wurtzite CSi, -4.5% strain along the [0001] axis, no transverse cell relaxation by DD-RSH-CAM → calculated band gap 3.41 eV [expt.: unstrained CSi (2H, P63mc): band gap 3.3 eV]
tetragonal CaN<sub>2</sub>Ti (I-42d) by SCAN → calculated band gap 3.05 eV
monoclinic AsCsH<sub>2</sub> (C2) by TASK → calculated band gap 2.58 eV
monoclinic CdI<sub>6</sub>Sn<sub>2</sub> (C2/m), +1% strain applied along the [100] axis by HSE06 → calculated band gap 2.22 eV
hexagonal MoS<sub>4</sub>Se<sub>2</sub>Ti<sub>2</sub> (P-6m2), fixed W<sub>2</sub>MoS<sub>4</sub>Se<sub>2</sub> cell by LDA → calculated band gap 0.00 eV
tetragonal CuSb<sub>3</sub>Ti<sub>2</sub> (P-4m2) by WC → calculated band gap 0.00 eV
LiSc2BiO6 (R3) by HSE06 → calculated band gap 3.49 eV
Pd5Sn (C2/m) by HSE12s → calculated band gap 0.00 eV
2H-S<sub>2</sub>Sn (P-3m1), -1% strain applied along the [1-100] axis by DD-PBE0 → calculated band gap 2.19 eV [expt.: S2Sn (P-3m1): band gap 2.1 eV (n-type)]
tetragonal BrClLi<sub>2</sub> (I-42d) by r²SCAN+D3(BJ)-ATM → calculated band gap 6.02 eV
rhombohedral Sb<sub>2</sub>SnTe<sub>4</sub> (R-3m), -1.5% strain along the [1-100] axis, no transverse cell relaxation by LC-ωPBE → calculated band gap 3.40 eV
C15 Cr<sub>2</sub>Nb, -2.4% strain applied along the [110] axis by AM05 → calculated band gap 0.00 eV
hexagonal Al<sub>3</sub>Ge<sub>2</sub>NiY<sub>3</sub> (P-62m) by r2SCAN → calculated band gap 0.00 eV
monoclinic AgBrCl (P2<sub>1</sub>/m), +2% strain along the [010] axis, no transverse cell relaxation by HSE06+D3(BJ) → calculated band gap 0.00 eV
BaZnGa (P63/mmc), on the lattice of SrZnGa by HSEsol (remark: doubtful: it relaxed to a cell whose proportions differ from the given one's by over 8%) → calculated band gap 0.00 eV
Z phase (CrNTa), biaxially strained by +1.5% in the (001) plane, cell otherwise fixed by HSE06 → calculated band gap 0.00 eV